Simulation summary

At the HSE06 on r2SCAN geometries level, an H atom (neighbours In at 1.92 Å (which has 5 O), In at 1.98 Å (5 O); nearest O at 2.46 and 2.51 Å) at interstitial H (charge -1; as H on metal; nearest metals In at 1.9 Å, In at 2.0 Å, Ga at 2.8 Å, Ga at 3.0 Å and In at 3.1 Å) in amorphous InGaZnO_x (In/Ga/Zn molar ratio 10/1/1) (remark: such values missed their lab check, which had only other elements; a learned potential made the glass; usually not the lowest form at this charge) shows a C_Q(²H) of 0.032 MHz and an electric field gradient asymmetry parameter of 0.86.
According to r2SCAN+rVV10//rev-vdW-DF2, SiClOC(CH3)(CHC(CH3)(O))(a) → SiOC(CH3)(CHC(CH3)(O))(a) + Cl(a) on CoSi (100) with Co/Si termination (remark: the same calculation in rev-vdW-DF2 missed its lab check; a lower path, on which other bonds change too, may exist; the slab's lower magnetic state isn't used) has a forward barrier Ea,fwd, referenced to the adsorbed reactant of 0.67 eV.
At the r²SCAN level, silicon carbide (SiC) (space group F-43m, no. 216) (stretched along [100], otherwise unconstrained) shows a volume change at 15% tensile strain of 10.2 %, a volume change at 17.5% tensile strain of 12.2 %, a volume change at 20% tensile strain of 14.6 %, a volume change at 22.5% tensile strain of 17.1 %, a volume change at 25% tensile strain of 19.9 % and a volume change at 27.5% tensile strain of 22.9 %.
At the harmonic transition-state theory on rev-vdW-DF2 level, the surface dissociation step CH(ad) → C(ad) + H(ad) on CoAl(110), Al/Co termination (remark: this method missed its lab check on barriers) shows a log10(k1/s⁻¹), forward step, T = 200 °C of 4.3, a log10(k1/s⁻¹), forward step, T = 300 °C of 5.9 and a log10(k1/s⁻¹), forward step, T = 400 °C of 6.9.
According to ωB97M-V//ωB97X-D3(BJ), the gas-phase dissociation HfF2(NMe2) → HfF2 + NMe2 (remark: not checked against measurements; the spin-orbit correction may lower a closed shell slightly too much) has a BDE at 0 K of 3.80 eV.
According to scalar-relativistic LDA, a single gas-phase pair of neutral Br and Au atoms (vs. Ecm, classical scattering on the repulsive part of V(r), lowest state found) (remark: not checked against measurements) has a transport cross-section σtr at E = 100 eV of 4.86 Å², a transport cross-section σtr at E = 300 eV of 3.23 Å², a transport cross-section σtr at E = 1000 eV of 1.86 Å² and a transport cross-section σtr at E = 3000 eV of 1.03 Å².
At the HSE level, Se incorporated on the Si sublattice in zincblende SiGe (space group F-43m, no. 216) (alloy with ordered site occupancy, spin-only moment 1 μ_B at charge state +1, 0 μ_B at charge state 0) (remark: such energies were too low in their lab check) shows a classical (Franck-Condon) emission energy for radiative electron capture at charge +1 of 0.27 eV, a vertical excitation energy from the defect level to the CBM, initial charge state 0 of 0.32 eV, a vertical emission energy for radiative hole capture at charge state 0 of 0.77 eV and a vertical optical transition energy for hole ionization at q = +1 of 0.82 eV.
At the B3LYP-D4/C-PCM level, the aqueous cleavage of the Si-N bond of Si(NHSiH3)(OH)2-NHSiH3 (a cluster model of silicon nitride) by water (3 further explicit waters, in pure water, associative path) (remark: this method missed its lab check; ωB97M-V's Si-N barriers are far below those from measured etch rates) shows a Gibbs energy change at 25 °C on going from the structure at the foot of the ωB97M-V barrier to the one at its top of 99.3 kJ mol⁻¹.